First-principles data

rev-vdW-DF2 run on reaction Ni(CH3C(O)CHC(CH2)O)(acac)* → Ni(acac)* + CH3C(O)CHC(CH2)O* on Al-terminated Ni2Al3(10-11), acac: acetylacetonate (remark: the barrier may be far too high, as the path may not begin at the reactant's lowest pose) finished: nickel-oxygen distance in the activated complex (bond being broken) = 3.07 Å, ν‡ (magnitude of the imaginary frequency, fixed slab) = 73 1/cm, net QTAIM charge on the adsorbate in the transition state = -3.76 e, zero-point vibrational energy correction to the forward reaction barrier = 0.02 eV